Task: estimate the r2SCAN+rVV10 with HSE06 band edges result for Ni on the In site in zinc-blende indium phosphide (F-43m) (remark: less sure for a partly filled d or f shell; this method missed its lab check).
Answer: (0/−1) level relative to the valence band maximum 0.61 eV and (0/−1) level's depth below the conduction band minimum 0.81 eV
In the lab, InP (F-43m) shows a defect level above the valence band of 0.48 eV (for Ni, first acceptor, substitutional, DLTS).

Task: estimate the LAK + Boltzmann transport with a constant relaxation time result for B2 ZrOs (after r2SCAN structural relaxation) (remark: the same calculation in r2SCAN missed its lab check on Hall coefficients for a constant mean free path).
Answer: ordinary low-field Hall coefficient RH at 295 K (negative for electrons) 5.82 ×10⁻¹⁰ m³/C

Task: estimate the r2SCAN on r2SCAN+rVV10 geometries result for reacted CF3 (split into CF2 (on Co and Si) and F (on Si)) on pristine CoSi2(111) terminated by a complete Si–Co–Si triple layer (areal coverage of 0.91 per square nanometer) (remark: other products may be lower).
Answer: electron work function (EWF) with adsorbate 5.56 eV

Q: What does rev-vdW-DF2 with HSE06 band edges give for Cr on Pb's site in tetragonal PbTiO3 (P4mm) (with the pure elements as reservoirs) (remark: not checked against measurements)?
A: The formation energy (EF = Eg/2) is 0.27 eV and the favored charge state for the Fermi level at the gap center is 0.00 e.

Q: What does PBEsol give for Ruddlesden-Popper Sr2HfO4 ((001) film at -2% biaxial strain, space group Pbca, the ideal Ruddlesden-Popper cell's axes a ≤ b, single domain at 0 K and fixed strain) (remark: not checked against measurements)?
A: The effective dielectric constant perpendicular to the film plane over a ±1 MV/cm field range is 14.5, the out-of-plane ΔP at 1 MV/cm is 1.19 μC cm⁻² and the out-of-plane Wst at 1 MV/cm is 0.60 J/cm³.

Q: What does r2SCAN with semicore states give for an In atom (bonded to 6 O at 2.12 to 2.27 Å) in amorphous InGaZnO4 (defect-free, quenched sample 8) (remark: such values missed their lab check, which had only other elements; a learned potential made the glass)?
A: The ¹¹⁵In C_Q is -185 MHz.

Q: What does ωB97M(2) with measured sublimation enthalpies give for the reaction Ru(Me-amd)2(CO)2(g) → Ru(s) + 1/2 C2H4(g) + 4 HCN(g) + 2 CO(g) + 3 CH4(g) (Me-amd: N,N'-dimethylacetamidinate) (remark: the same calculation in ωB97M-V missed its lab check)?
A: The ΔrH(298 K) is 4.26 eV.

Task: estimate the CCSD(T)//ωB97X-D3(BJ) result for the gas-phase dissociative ionization e⁻ + C2F5Br → C2F5⁺ + Br + 2 e⁻ (parent molecule: bromopentafluoroethane).
Answer: thermochemical threshold Eth(0 K) 12.17 eV

Q: What does LAK on r2SCAN geometries give for an O atom (bonded to 1 In, 1 Ga and 1 Zn; 3.67 Å from the defect) at an O vacancy (charge 0; the missing O was bonded to 1 In, 1 Ga and 1 Zn; nearest metals Ga at 1.7 Å, In at 1.8 Å, Zn at 2.5 Å, Zn at 3.3 Å and Zn at 3.5 Å) in amorphous 1:3:6 indium-gallium-zinc oxide (remark: such values missed their lab check; a learned potential made the glass)?
A: The ¹⁷O quadrupolar coupling constant C_Q is 4.66 MHz.

Task: estimate the PBEsol result for TaN (tantalum nitride) (P-6m2) (WC prototype, tensile loading in the [0001] direction at a fixed negative pressure of magnitude 2 GPa, other stresses relaxed, stress and strain referenced to the hydrostatic state).
Answer: tensile stress (true) at 15% extension 83.8 GPa

Q: What does rev-vdW-DF2//r2SCAN+rVV10 give for the reaction OH* + BuPO3H2 → O2P(OH)Bu* + H2O (BuPO3H2 = butylphosphonic acid) on O-terminated TiN(111) with 1 ML O on the sites of the next N layer and H on 1/3 of the O atoms (0.93 nm² surface unit cell) (remark: r2SCAN+rVV10 missed its lab check on barriers; from a constrained structure, not a true saddle)?
A: The activation energy from the adsorbed state is 2.46 eV and the saddle-point energy relative to the isolated reactants is 0.96 eV.

Q: What does HISS give for an As vacancy defect in zinc-blende gallium arsenide (spin-polarized, total moment 0 μB at charge state +3 and 1 μB at charge state +2) (remark: one charge is never the lowest (negative U); such barriers missed their lab check, and real ones can be far lower)?
A: The classical hole-capture energy barrier from the crossing of the configuration-coordinate curves, initial charge +2 is 0.00 eV and the activation barrier for capture of a hole at charge +2, Marcus model is 0.00 eV.

Q: What does PBEsol give for Rh boundary self-diffusion along the Σ5 (310)[001] symmetrical tilt GB in fcc Rh (remark: the same calculation in r2SCAN missed its lab check)?
A: The Q = E_f + Em along [001] (E_f = 0 if no defect must form) is 1.44 eV, the Q = E_f + Em along [1-30] (E_f = 0 if no defect must form) is 1.43 eV and the minimum activation energy over directions, referenced to bulk diffusion is -2.64 eV.

Task: estimate the r2SCAN+rVV10 result for a wurtzite-type Al0.67Sc0.33N(0001) capacitor with Al-terminated RhAl(001) electrodes at zero bias (monodomain layer 8 cation planes thick, lower-fraction cation ordered into zigzag chains, abrupt junctions, RhAl (CsCl prototype) strained to be commensurate with the layer) (remark: not checked against measurements; the electrode is strained by up to 5.3%).
Answer: P⊥(mid-film)/P⊥(bulk) 106 %

Q: What does PBE0-D3(BJ) on r2SCAN+rVV10 geometries give for the reaction Si-O + H2O → Si-OH + H-O of one molecule with one Si-O bond in porous organosilicate glass (SiCOH) with a CH3:Si ratio of 2:3 (Si27C18O45H54 model) (local geometry of one site selected for a low transition state: Si–O 1.61 Å, Si–O–Si 148°, 4 O nearest neighbours at the attacked Si, 2 Si at the leaving O) (remark: barely checked against measurements; the glass is a bond-switching model; probably about 0.2 eV too low, to judge by coupled cluster on molecules)?
A: The transition-state energy relative to the gas-phase molecule and pristine glass is 1.07 eV and the ΔE‡ relative to the molecule's lowest minimum beside the bond is 1.36 eV.

Q: What does r2SCAN give for a Ga atom (bonded to 4 O at 1.81 to 1.91 Å) in amorphous 1:3:2 indium-gallium-zinc oxide (defect-free, melt-quenched sample 4) (remark: such values missed their lab check; a learned potential made the glass; the sign means little, as η is near 1)?
A: The C_Q (e²qQ/h) of ⁷¹Ga is -15.0 MHz and the asymmetry ηQ of the quadrupole coupling tensor is 0.98.